Calculated properties

clean (010) surface of β-Ga2O3, surface Ga atom (bonded to 3 O, and to Cl of the adsorbate; 0.2 Å below the adsorbate-free surface's top heavy atom; one of 2 alike) beside reacted BCl3 (split into BCl2 (on Ga and O) and Cl (on Ga)), coverage 0.73 per nm² by HSE06 ΔSCF on r²SCAN+rVV10 geometries (remark: its lab check passed, but had no case like this; the surface is metastable, as it has a lower form; other products may be lower) → core-level Ga 2p3/2 binding-energy shift (relative to the substrate's own line) 0.07 eV